compound, case, method, remark, interaction energy ΔE_int at 1.3 Å [eV], interaction energy ΔE_int at 1.4 Å [eV], interaction energy ΔE_int at 1.5 Å [eV], interaction energy ΔE_int at 1.6 Å [eV], interaction energy ΔE_int at 1.8 Å [eV], interaction energy ΔE_int at 2 Å [eV]
single gas-phase pair of neutral Cl and Au atoms, "state: lowest found, energy reference: free atoms", scalar-relativistic ωB97M-V, not checked against measurements, 34.19, 20.70, 11.82, 5.996, -0.150, -2.428